Within r2SCAN with spin–orbit coupling, holes in MgBe2Te3 [Cc] is found to have a Seebeck coefficient S at T = 300 K and doping concentration 1e+18 cm⁻³ of 455 μV K⁻¹, a Seebeck coefficient S at T = 300 K and doping concentration 1e+19 cm⁻³ of 267 μV K⁻¹, a Seebeck coefficient S at T = 300 K and doping concentration 1e+20 cm⁻³ of 116 μV K⁻¹ and a Seebeck coefficient S at T = 300 K and doping concentration 1e+21 cm⁻³ of 34 μV K⁻¹.
Electrons in Sr2SnF8 [C2/m] was studied in HSE06 with spin–orbit coupling, where its Seebeck coefficient S at T = 300 K and doping concentration 1e+18 cm⁻³ equals -452 μV K⁻¹, its Seebeck coefficient S at T = 300 K and doping concentration 1e+19 cm⁻³ equals -258 μV K⁻¹, its Seebeck coefficient S at T = 300 K and doping concentration 1e+20 cm⁻³ equals -96 μV K⁻¹ and its Seebeck coefficient S at T = 300 K and doping concentration 1e+21 cm⁻³ equals -23 μV K⁻¹.
Within HSE06 with spin–orbit coupling, positive charge carriers (holes) in trigonal Mg2Ga2Se5 [P-3m1] is found to have a Seebeck coefficient S at T = 300 K and doping concentration 1e+18 cm⁻³ of 460 μV K⁻¹, a Seebeck coefficient S at T = 300 K and doping concentration 1e+19 cm⁻³ of 263 μV K⁻¹, a Seebeck coefficient S at T = 300 K and doping concentration 1e+20 cm⁻³ of 95 μV K⁻¹ and a Seebeck coefficient S at T = 300 K and doping concentration 1e+21 cm⁻³ of 61 μV K⁻¹.
Within HSE06 with spin–orbit coupling, n-type conduction in tetragonal La2MoO6 [I-42m] is found to have a Seebeck coefficient S at T = 300 K and doping concentration 1e+18 cm⁻³ of -760 μV K⁻¹, a Seebeck coefficient S at T = 300 K and doping concentration 1e+19 cm⁻³ of -562 μV K⁻¹, a Seebeck coefficient S at T = 300 K and doping concentration 1e+20 cm⁻³ of -364 μV K⁻¹ and a Seebeck coefficient S at T = 300 K and doping concentration 1e+21 cm⁻³ of -173 μV K⁻¹.
Positive charge carriers (holes) in monoclinic CaTe2F10 [C2/c] was studied in r2SCAN with spin–orbit coupling (remark: The holes are so heavy that they may hop rather than move in bands, which the calculation assumes), where its Seebeck coefficient S at T = 300 K and doping concentration 1e+18 cm⁻³ equals 700 μV K⁻¹, its Seebeck coefficient S at T = 300 K and doping concentration 1e+19 cm⁻³ equals 502 μV K⁻¹, its Seebeck coefficient S at T = 300 K and doping concentration 1e+20 cm⁻³ equals 306 μV K⁻¹ and its Seebeck coefficient S at T = 300 K and doping concentration 1e+21 cm⁻³ equals 133 μV K⁻¹.
N-type conduction in orthorhombic CsLuCdTe3 [Cmcm] was studied in r2SCAN with spin–orbit coupling, where its Seebeck coefficient S at T = 300 K and doping concentration 1e+18 cm⁻³ equals -484 μV K⁻¹, its Seebeck coefficient S at T = 300 K and doping concentration 1e+19 cm⁻³ equals -291 μV K⁻¹, its Seebeck coefficient S at T = 300 K and doping concentration 1e+20 cm⁻³ equals -121 μV K⁻¹ and its Seebeck coefficient S at T = 300 K and doping concentration 1e+21 cm⁻³ equals -30 μV K⁻¹.
Positive charge carriers (holes) in hexagonal LaBr3 was studied in HSE06 with spin–orbit coupling, where its Seebeck coefficient S at T = 300 K and doping concentration 1e+18 cm⁻³ equals 592 μV K⁻¹, its Seebeck coefficient S at T = 300 K and doping concentration 1e+19 cm⁻³ equals 397 μV K⁻¹, its Seebeck coefficient S at T = 300 K and doping concentration 1e+20 cm⁻³ equals 217 μV K⁻¹ and its Seebeck coefficient S at T = 300 K and doping concentration 1e+21 cm⁻³ equals 78 μV K⁻¹.
N-type conduction in cotunnite-type PbBr2 was studied in HSE06 with spin–orbit coupling, where its Seebeck coefficient S at T = 300 K and doping concentration 1e+18 cm⁻³ equals -694 μV K⁻¹, its Seebeck coefficient S at T = 300 K and doping concentration 1e+19 cm⁻³ equals -496 μV K⁻¹, its Seebeck coefficient S at T = 300 K and doping concentration 1e+20 cm⁻³ equals -298 μV K⁻¹ and its Seebeck coefficient S at T = 300 K and doping concentration 1e+21 cm⁻³ equals -109 μV K⁻¹.
Positive charge carriers (holes) in monoclinic LaSnF7 [P21/c] was studied in HSE06 with spin–orbit coupling (remark: The holes are so heavy that they may hop rather than move in bands, which the calculation assumes), where its Seebeck coefficient S at T = 300 K and doping concentration 1e+18 cm⁻³ equals 750 μV K⁻¹, its Seebeck coefficient S at T = 300 K and doping concentration 1e+19 cm⁻³ equals 551 μV K⁻¹, its Seebeck coefficient S at T = 300 K and doping concentration 1e+20 cm⁻³ equals 352 μV K⁻¹ and its Seebeck coefficient S at T = 300 K and doping concentration 1e+21 cm⁻³ equals 142 μV K⁻¹.
Within r2SCAN with spin–orbit coupling, positive charge carriers (holes) in tetragonal MgAl2SiN4 [I-42m] is found to have a Seebeck coefficient S at T = 300 K and doping concentration 1e+18 cm⁻³ of 768 μV K⁻¹, a Seebeck coefficient S at T = 300 K and doping concentration 1e+19 cm⁻³ of 570 μV K⁻¹, a Seebeck coefficient S at T = 300 K and doping concentration 1e+20 cm⁻³ of 373 μV K⁻¹ and a Seebeck coefficient S at T = 300 K and doping concentration 1e+21 cm⁻³ of 182 μV K⁻¹.
Holes in Ba2SrB2S6 [C2/m] was studied in HSE06 with spin–orbit coupling, where its Seebeck coefficient S at T = 300 K and doping concentration 1e+18 cm⁻³ equals 564 μV K⁻¹, its Seebeck coefficient S at T = 300 K and doping concentration 1e+19 cm⁻³ equals 367 μV K⁻¹, its Seebeck coefficient S at T = 300 K and doping concentration 1e+20 cm⁻³ equals 178 μV K⁻¹ and its Seebeck coefficient S at T = 300 K and doping concentration 1e+21 cm⁻³ equals 55 μV K⁻¹.
Holes in WN2 [Fd-3m] was studied in r2SCAN with spin–orbit coupling (remark: The undoped crystal's own electrons and holes change the coefficient by 10 μV/K or more up to 10¹⁸ per cm³ at 900 K, and the second set's often at heavier doping and lower temperature too. Those values hang on the gap, and on giving electrons and holes the same relaxation time. r2SCAN usually makes a gap too narrow. HSE06 gives these bands a gap of 1.36 eV), where its Seebeck coefficient S at T = 300 K and doping concentration 1e+18 cm⁻³ equals 633 μV K⁻¹, its Seebeck coefficient S at T = 300 K and doping concentration 1e+19 cm⁻³ equals 434 μV K⁻¹, its Seebeck coefficient S at T = 300 K and doping concentration 1e+20 cm⁻³ equals 237 μV K⁻¹ and its Seebeck coefficient S at T = 300 K and doping concentration 1e+21 cm⁻³ equals 58 μV K⁻¹.
Within HSE06 with spin–orbit coupling, n-type conduction in tetragonal Ca2Bi [I4/mmm] is found to have a Seebeck coefficient S at T = 300 K and doping concentration 1e+18 cm⁻³ of -510 μV K⁻¹, a Seebeck coefficient S at T = 300 K and doping concentration 1e+19 cm⁻³ of -313 μV K⁻¹, a Seebeck coefficient S at T = 300 K and doping concentration 1e+20 cm⁻³ of -129 μV K⁻¹ and a Seebeck coefficient S at T = 300 K and doping concentration 1e+21 cm⁻³ of -30 μV K⁻¹.
N-type conduction in rhombohedral MgS [R3m] was studied in r2SCAN with spin–orbit coupling, where its Seebeck coefficient S at T = 300 K and doping concentration 1e+18 cm⁻³ equals -330 μV K⁻¹, its Seebeck coefficient S at T = 300 K and doping concentration 1e+19 cm⁻³ equals -149 μV K⁻¹ and its Seebeck coefficient S at T = 300 K and doping concentration 1e+20 cm⁻³ equals -39 μV K⁻¹.
N-type conduction in triclinic ZnIn2TeS3 [P1] was studied in r2SCAN with spin–orbit coupling, where its Seebeck coefficient S at T = 300 K and doping concentration 1e+18 cm⁻³ equals -290 μV K⁻¹, its Seebeck coefficient S at T = 300 K and doping concentration 1e+19 cm⁻³ equals -117 μV K⁻¹ and its Seebeck coefficient S at T = 300 K and doping concentration 1e+20 cm⁻³ equals -32 μV K⁻¹.
Within HSE06 with spin–orbit coupling, n-type conduction in triclinic AgP15 [P-1] is found to have a Seebeck coefficient S at T = 300 K and doping concentration 1e+18 cm⁻³ of -502 μV K⁻¹, a Seebeck coefficient S at T = 300 K and doping concentration 1e+19 cm⁻³ of -310 μV K⁻¹, a Seebeck coefficient S at T = 300 K and doping concentration 1e+20 cm⁻³ of -160 μV K⁻¹ and a Seebeck coefficient S at T = 300 K and doping concentration 1e+21 cm⁻³ of -57 μV K⁻¹.